crystal  symmetry  theory  result
BiTa7V7TcO40  Cm  r2SCANh  formation energy -2.63 eV per atom
tetragonal La2Pt5B2(113) surface  P4/mmm, tetragonal  DFT-LDA  E_surf 1.26 J/m2